With HSE06, we obtain for triclinic Ca₂P₂O₇·2H₂O (P-1, No. 2) a calculated minimum direct band gap of 7.24 eV.